First-principles data

1. monoclinic HfO2 (P21/c), La on Hf's site next to Si on Hf's site, charge 0, spin 1/2, about C1 symmetry, nucleus: Hf with 7 O at 2.01 to 2.27 Å, 2.14 Å from the atom with the most spin: PBEsol on HSE06 geometries (remark: a lower, rearranged state exists; the isotropic part lacks core polarization) isotropic ¹⁷⁷Hf hyperfine coupling a -14.7 MHz, axial ¹⁷⁷Hf hyperfine coupling b (A∥ = a + 2b) 0.57 MHz